Q: What does rVV10 give for a zirconium substitutional on molybdenum (Zr_Mo) in ε-MoO3 (1 in 8)?
A: The substitution energy is 0.4 eV.

Measurements on SnS2 (hexagonal, P-3m1) find a band gap of 2.3 eV.
Task: estimate the GW (G0W0 from PBEsol) result for rhombohedral tin sulfide SnS2 [R-3m].
Answer: theoretical widest gap near the Fermi level 2.146 eV and theoretical gap between filled and empty levels 2.146 eV

Q: What does HISS give for monoclinic Mo-W-Al compound Mo2W3Al [Cm]?
A: The theoretical band gap is 0.0 eV.

Q: What does v2-sregTM give for orthorhombic V-Ru-Rh compound V3RuRh4 [Amm2] (remark: doubtful: a missing or small moment may come from starting with too little spin, or none)?
A: The density of states within about 0.4 eV of the Fermi level is 1.012 states/eV per atom.